Simulation summary

We ran r²SCAN on a neutral Nb vacancy (site 1 of 2) in Nb2WMoSi8 in Cmm2 (36-atom cell) and found that its average outward displacement of the defect's nearest neighbors is -0.051 angstrom and its maximum displacement of a host atom from its unrelaxed position is 0.090 angstrom. We ran rev-vdW-DF2 on Mo2TiWSe7S in P1, triclinic (dopant pair: middle) and found that its N(E) within ~0.4 eV of EF is 0.359 states/eV per atom.